{"compound": "Nb2Rh5Pt5", "space_group": "C2/m", "method": "DFT (PBEsol)", "elastic Debye temperature [K]": 400.6}
{"compound": "Fe4CoGa", "space_group": "Cm, no. 8", "method": "MACE-MPA-0 (machine-learned potential)", "elastic Debye temperature [K]": 458.4}
{"compound": "Mo5Al", "space_group": "C2/m, no. 12", "method": "r2SCAN meta-GGA", "elastic Debye temperature [K]": 464.0}
{"compound": "MoZr2N3", "space_group": "P21/m, no. 11", "method": "MACE-MPA-0 (machine-learned potential)", "elastic Debye temperature [K]": 544.7}
{"compound": "CoNiSnSb", "space_group": "Pmma, no. 51", "method": "SevenNet-0 (machine-learned potential)", "elastic Debye temperature [K]": 266.3}
{"compound": "NiPdGe", "space_group": "P-62m", "method": "MACE-MPA-0 (machine-learned potential)", "elastic Debye temperature [K]": 242.8}
{"compound": "TiNb3NiCu3", "space_group": "Pmm2, no. 25", "method": "SevenNet-0 (machine-learned potential)", "remark": "doubtful: it relaxed to a cell whose proportions differ from the given one's by over 8%", "elastic Debye temperature [K]": 249.9}
{"compound": "Cu3AuAg6", "space_group": "C2, no. 5", "method": "MACE-MPA-0 (machine-learned potential)", "elastic Debye temperature [K]": 210.7}
{"compound": "AlB3P2As2", "space_group": "P3m1", "method": "DFT (PBEsol)", "elastic Debye temperature [K]": 561.6}
{"compound": "PtNiZn3", "space_group": "C2/c, no. 15", "method": "DFT (PBEsol)", "elastic Debye temperature [K]": 311.7}
{"compound": "GaAl3AsP2Bi", "space_group": "Cm, no. 8", "method": "vdW-DF2", "elastic Debye temperature [K]": 330.6}
{"compound": "Cu2Rh2Al7", "space_group": "C2/m, no. 12", "method": "PET-OMat-S (machine-learned potential)", "elastic Debye temperature [K]": 436.0}
{"compound": "Pt4NiCo5", "space_group": "Cmmm, no. 65", "method": "PET-OMat-S (machine-learned potential)", "elastic Debye temperature [K]": 365.9}
{"compound": "FeCoNi2", "space_group": "Pm, no. 6", "method": "EAM (force field)", "remark": "doubtful: it relaxed to a cell whose proportions differ from the given one's by over 8%", "elastic Debye temperature [K]": 404.9}
{"compound": "Zr4Cu2Au2AlGa3", "space_group": "Cmm2, no. 35", "method": "r2SCAN meta-GGA", "elastic Debye temperature [K]": 336.3}
{"compound": "MnNiZn4Cd2", "space_group": "P4/mmm", "method": "PET-OMat-S (machine-learned potential)", "elastic Debye temperature [K]": 247.6}
{"compound": "Co3Ni3In2", "space_group": "Fmmm, no. 69", "method": "SevenNet-0 (machine-learned potential)", "elastic Debye temperature [K]": 324.9}
{"compound": "Mn2Fe10CoNi", "space_group": "Amm2", "method": "MEAM (force field)", "elastic Debye temperature [K]": 364.6}
{"compound": "Na3LaCl6", "space_group": "R-3, no. 148", "method": "DFT (PBEsol)", "elastic Debye temperature [K]": 200.6}
{"compound": "MgBeZn2O4", "space_group": "I-42m", "method": "DFT (PBEsol)", "elastic Debye temperature [K]": 545.1}
{"compound": "Ta4Re2MoIr", "space_group": "Pmmm", "method": "PET-OMAD-S (machine-learned potential)", "elastic Debye temperature [K]": 326.0}
{"compound": "Ag2Al2S2TeSe", "space_group": "P1, no. 1", "method": "HSE06 hybrid DFT", "elastic Debye temperature [K]": 239.8}
{"compound": "Sr2SO5", "space_group": "C2", "method": "r2SCAN meta-GGA", "elastic Debye temperature [K]": 272.9}
{"compound": "LaScHfPt2", "space_group": "F222, no. 22", "method": "r2SCAN meta-GGA", "elastic Debye temperature [K]": 190.0}
{"compound": "CoAsP", "space_group": "P21/c, no. 14", "method": "MACE-MPA-0 (machine-learned potential)", "elastic Debye temperature [K]": 535.6}
{"compound": "MgScZn3", "space_group": "Cmcm, no. 63", "method": "DFT (PBEsol)", "elastic Debye temperature [K]": 374.8}
{"compound": "Cs4CuBr3", "space_group": "Cmmm, no. 65", "method": "DFT (PBEsol)", "elastic Debye temperature [K]": 108.3}
{"compound": "PdTl2F6", "space_group": "P-3m1, no. 164", "method": "DFT (PBEsol)", "elastic Debye temperature [K]": 148.4}
{"compound": "Y5HfN6", "space_group": "C2/m", "method": "DFT (PBEsol)", "elastic Debye temperature [K]": 609.5}
{"compound": "Ba3Cd4Au4", "space_group": "Immm, no. 71", "method": "SevenNet-0 (machine-learned potential)", "elastic Debye temperature [K]": 124.0}
{"compound": "In2V2O7", "space_group": "C2/m, no. 12", "method": "DFT (PBEsol)", "elastic Debye temperature [K]": 429.4}
{"compound": "AgSbS2 (silver antimony sulfide)", "space_group": "Pnma, no. 62", "method": "PET-MAD-S 1.6 (machine-learned potential)", "elastic Debye temperature [K]": 167.8}